Crystal & Symmetry & experimental value & Method & Remark & Result \\
\hline
orthorhombic ZnCaBaSe$_{3}$ & Cmcm, orthorhombic & - & r2SCAN and r2SCAN+rVV10 & - & optical permittivity ε$_{opt}$ 5.49; lattice contribution to the static dielectric constant 6.62; real part of the refractive index 2.34; refractive index anisotropy (Δn) 0.074; electronic zero-frequency reflectivity R(0) 0.161; electronic contribution to the polarizability 23.2 Å³ per formula unit \\
SrP3 & C2/m & - & DFT-r2SCAN & - & optical permittivity ε$_{opt}$ 9.59; lattice contribution to the static dielectric constant 5.13; real part of the refractive index 3.10; refractive index anisotropy (Δn) 0.374; electronic zero-frequency reflectivity R(0) 0.262; electronic contribution to the polarizability 15.9 Å³ per formula unit \\
orthorhombic VBiBa$_{2}$O$_{6}$ & Cmc2$_{1}$, orthorhombic & - & DFT-HSE06 & - & optical permittivity ε$_{opt}$ 3.46; real part of the refractive index 1.86; refractive index anisotropy (Δn) 0.162; electronic zero-frequency reflectivity R(0) 0.090; electronic contribution to the polarizability 20.3 Å³ per formula unit \\
Ba3Bi2(PO4)4 & C2/c & - & DFT-HSE06 & - & optical permittivity ε$_{opt}$ 3.14; real part of the refractive index 1.77; refractive index anisotropy (Δn) 0.096; electronic zero-frequency reflectivity R(0) 0.077; electronic contribution to the polarizability 36.7 Å³ per formula unit \\
monoclinic Ba$_{2}$VO$_{9}$P$_{2}$ & C2/c, monoclinic & - & DFT-HSE06 & - & optical permittivity ε$_{opt}$ 2.81; real part of the refractive index 1.68; refractive index anisotropy (Δn) 0.037; electronic zero-frequency reflectivity R(0) 0.064; electronic contribution to the polarizability 19.2 Å³ per formula unit \\
tetragonal MoWBa$_{2}$O$_{8}$ & I-4, tetragonal & - & DFT-r2SCAN & - & optical permittivity ε$_{opt}$ 3.32; lattice contribution to the static dielectric constant 5.73; real part of the refractive index 1.82; refractive index anisotropy (Δn) 0.003; electronic zero-frequency reflectivity R(0) 0.085; electronic contribution to the polarizability 21.0 Å³ per formula unit \\
tetragonal C$_{12}$H$_{16}$AgBF$_{4}$N$_{4}$O$_{2}$ & P-4, tetragonal & - & r2SCAN and r2SCAN+rVV10 & - & optical permittivity ε$_{opt}$ 2.37; lattice contribution to the static dielectric constant 1.48; real part of the refractive index 1.54; refractive index anisotropy (Δn) 0.058; electronic zero-frequency reflectivity R(0) 0.045; electronic contribution to the polarizability 30.3 Å³ per formula unit \\
rhombohedral SnIn$_{2}$CaO$_{6}$ & R3, rhombohedral & - & DFT-r2SCAN & - & optical permittivity ε$_{opt}$ 4.06; lattice contribution to the static dielectric constant 7.24; real part of the refractive index 2.01; refractive index anisotropy (Δn) 0.046; electronic zero-frequency reflectivity R(0) 0.113; electronic contribution to the polarizability 15.7 Å³ per formula unit \\
orthorhombic Nb$_{2}$SrO$_{4}$ & Pbcm, orthorhombic & - & DFT-r2SCAN & - & optical permittivity ε$_{opt}$ 7.86; lattice contribution to the static dielectric constant 3.83; real part of the refractive index 2.80; refractive index anisotropy (Δn) 1.076; electronic zero-frequency reflectivity R(0) 0.225; electronic contribution to the polarizability 15.6 Å³ per formula unit \\
orthorhombic lithium hydrazinium tetrafluoroberyllate & Pna2$_{1}$, orthorhombic & refractive index = 1.4101 (single crystal, at 468 nm, middle principal value) & DFT-r2SCAN & - & optical permittivity ε$_{opt}$ 2.02; lattice contribution to the static dielectric constant 3.37; real part of the refractive index 1.42; refractive index anisotropy (Δn) 0.012; electronic zero-frequency reflectivity R(0) 0.030; electronic contribution to the polarizability 6.59 Å³ per formula unit \\
triclinic SrCuO$_{4}$ & P-1, triclinic & - & DFT-HSE06 & - & optical permittivity ε$_{opt}$ 4.30; real part of the refractive index 2.07; refractive index anisotropy (Δn) 0.611; electronic zero-frequency reflectivity R(0) 0.122; electronic contribution to the polarizability 9.93 Å³ per formula unit \\
orthorhombic strontium hafnium oxide & Cmcm, orthorhombic & - & DFT-r2SCAN & has imaginary modes & optical permittivity ε$_{opt}$ 4.08; real part of the refractive index 2.02; refractive index anisotropy (Δn) 0.017; electronic zero-frequency reflectivity R(0) 0.114; electronic contribution to the polarizability 8.27 Å³ per formula unit; highest polar longitudinal optical phonon frequency 722 cm^-1 \\
cubic Cr$_{4}$GaAuS$_{8}$ & F-43m, cubic & - & DFT-HSE06 & - & optical permittivity ε$_{opt}$ 8.68; real part of the refractive index 2.95; refractive index anisotropy (Δn) 0.000; electronic zero-frequency reflectivity R(0) 0.243; electronic contribution to the polarizability 43.8 Å³ per formula unit \\
SrSnIrO6 & P-31c & - & DFT-HSE06 & - & optical permittivity ε$_{opt}$ 4.86; real part of the refractive index 2.20; refractive index anisotropy (Δn) 0.467; electronic zero-frequency reflectivity R(0) 0.141; electronic contribution to the polarizability 17.5 Å³ per formula unit \\
Ag2Nb4O11 & R-3c & - & DFT-r2SCAN & has imaginary modes & optical permittivity ε$_{opt}$ 6.51; real part of the refractive index 2.55; refractive index anisotropy (Δn) 0.142; electronic zero-frequency reflectivity R(0) 0.191; electronic contribution to the polarizability 31.9 Å³ per formula unit; highest polar longitudinal optical phonon frequency 861 cm^-1 \\
tetragonal Ag$_{2}$KPS$_{4}$ & I-42m, tetragonal & - & DFT-r2SCAN & - & optical permittivity ε$_{opt}$ 5.35; lattice contribution to the static dielectric constant 4.01; real part of the refractive index 2.31; refractive index anisotropy (Δn) 0.148; electronic zero-frequency reflectivity R(0) 0.157; electronic contribution to the polarizability 25.6 Å³ per formula unit \\